Within r²SCAN, Gd substituting for Mo in gamma-MoC (space group P-6m2) (1 in 18) is found to have a mean density of states in a window of roughly ±0.4 eV centred on EF of 0.327 states/eV per atom, a spin polarization near the Fermi level of -4.45 %, a total spin magnetic moment of the cell of 7.651 μ_B and a largest local magnetic moment (spin contribution) of 6.932 μ_B.
MgSc4Ag5 (space group P4/mmm) was studied in GGA-PBEsol, where its mean density of states in a window of roughly ±0.2 eV centred on EF equals 0.798 states/eV per atom.
Zinc on a lattice site in Mn (space group Fm-3m, #225) (substituted fraction x = 1/27) was studied in SOGGA, where its mean density of states in a window of roughly ±0.4 eV centred on EF equals 1.374 states/eV per atom.
The (010) surface of TiMn2Pt3 (space group Cmmm) (5.9 Å film) was studied in r²SCAN (remark: not the ground state; doubtful), where its E_surf equals 2.01 J/m².
Within r²SCAN, a neutral native rubidium interstitial in Rb2PdAgF6 (space group I4/mmm, #139) (30-atom cell, chemical potentials of the pure elements) (remark: doubtful: it includes the strain energy of another functional's geometry) is found to have a defect formation energy of 0.83 eV.
In3GaTe4(11-20) (space group R-3m, #166) (10.7 Å thick film) was studied in HSE06 (remark: doubtful: it includes the strain energy of another functional's geometry), where its E_surf equals 0.21 J/m².
CsBaIrH6(110) (space group F-43m, #216) (8.8 Å thick film) was studied in rSCAN, where its E_vac − E_VBM equals 4.25 eV.
Within revTPSS, the (110) surface of AgBO2 (space group I-42d) (4.9 Å film) (remark: doubtful: it includes the strain energy of another functional's geometry) is found to have an E_surf of 0.36 J/m².
Within HSE06, C substituting for N (site 8 of 8) in InGaN2 (space group Cm) (1 in 16) (remark: doubtful: a missing or small moment may come from starting with too little spin, or none) is found to have a substitution energy of 3.58 eV.
Nb4NiInC2(11-20) (space group P-6m2, #187) (6.2 Å thick film) was studied in HSE06, where its theoretical energy band gap equals 0.00 eV.
ZrTaC2 (space group P4/nmm, #129) was studied in MS1 (remark: doubtful: it includes the strain energy of another functional's geometry), where its formation energy from the elements equals -0.71 eV/atom.
SrAu3(11-20) (space group R-3m, #166) (7.0 Å thick film) was studied in r2SCAN+SOC (remark: doubtful: it includes the strain energy of another functional's geometry), where its E_surf equals 0.82 J/m².
Within r2SCAN+rVV10, CaTlSBr (space group R3m, #160) is found to have a cell length a of 4.110 angstrom, a c-axis length of 23.85 angstrom, a mass density of 5.089 g/cc, a nearest-neighbor distance averaged over all atoms of 2.887 angstrom and a mean bond length at the Br site for 3-fold coordination of 2.955 angstrom.
Within r²SCAN, YNi2B2C(100) (space group I4/mmm, #139) (5.3 Å thick film) is found to have a mean density of states in a window of roughly ±0.2 eV centred on EF of 0.494 states/eV per atom.
The (11-20) surface of Pt2NiCu5 (space group R3m) (5.3 Å film) was studied in GGA-PBEsol, where its total magnetic moment per atom equals 0.09 Bohr magnetons per atom.
Nb2Co2In (space group P4/mbm, #127) was studied in GGA-PBEsol, where its B0 equals 195 GPa.
CoPdPt7 (space group Fmm2, #42) was studied in OFR2, where its mean density of states in a window of roughly ±0.4 eV centred on EF equals 1.147 states/eV per atom, its spin polarization near the Fermi level equals -13.11 % and its largest local magnetic moment (spin contribution) equals 2.153 μ_B.
Neutral oxygen in an interstitial position in LiAcSbH (space group P3m1, #156) (32-atom cell, chemical potentials of the pure elements) was studied in r2SCAN+rVV10 (remark: doubtful: it includes the strain energy of another functional's geometry), where its defect formation energy equals -3.45 eV.
The (110) surface of SrCaSn (space group F-43m) (13.6 Å film) was studied in HSE06, where its E_surf equals 0.58 J/m².
Mn3FeNi2 (space group P4/mmm, #123) was studied in PET-OMat-S (machine-learned potential), where its Voigt–Reuss–Hill shear modulus equals 59.52 GPa, its modulus of elasticity (Hill average) equals 155.7 GPa, its C11 equals 171.2 GPa, its C12 equals 124.1 GPa, its C13 equals 111.3 GPa and its C33 equals 183.0 GPa.
Within HSE06, a neutral iron vacancy defect (site 2 of 3) in MnFe5Co6 (space group Immm, #71) (24-atom cell, chemical potentials of the pure elements) (remark: doubtful: it includes the strain energy of another functional's geometry) is found to have a defect formation energy of 3.97 eV.
RhCo (space group P4/mmm, #123) was studied in GGA-PBEsol, where its formation energy from the elements equals 0.09 eV/atom.
WMo2SSe5 (space group Cm) was studied in HSE06+D3, where its theoretical direct band gap equals 2.074 eV.
Co3CuAl2(11-20) (space group P3m1, #156) (3.9 Å thick film) was studied in GGA-PBEsol, where its nearest-neighbor distance averaged over all atoms equals 2.367 angstrom, its height difference between the highest and lowest nuclei in the film equals 2.921 angstrom and its smallest interatomic separation equals 2.186 angstrom.
Within EV93, Cd3ZnS3Te(010) (space group Cm, #8) (4.1 Å thick film) is found to have an E_vac − E_VBM of 5.61 eV.
Ti2NbPd8(001) (space group C2/m, #12) (18.0 Å thick film) was studied in r2SCAN+D3(BJ)-ATM, where its theoretical energy band gap equals 0.00 eV.
WReS4 (space group Pmmn) was studied in vdW-DF3-opt2, where its formation energy from the elements equals -0.71 eV/atom.
The (110) surface of PtPd4Cu4 (space group I4/mmm) (11.4 Å film) was studied in LDA, where its work function equals 5.25 eV.
A silicon-for-copper substitution in Cu2GeS3 (space group Imm2, #44) (Si doping level: 10%) was studied in r2SCAN+rVV10, where its mean density of states in a window of roughly ±0.4 eV centred on EF equals 0.153 states/eV per atom.
Within GGA-PBEsol, Fe2Rh8PtAuGa4 (space group I4/mmm, #139) is found to have a formation energy from the elements of -0.34 eV/atom.
Neutral hafnium on the silver site in HfRh2Ag (space group P4/mmm, #123) (32-atom simulation cell) was studied in SG4 (remark: doubtful), where its mean density of states in a window of roughly ±0.4 eV centred on EF equals 0.489 states/eV per atom.
BeCN2 (space group I-4m2, #119) was studied in GGA-PBEsol, where its conduction-band effective mass equals 0.75 m0.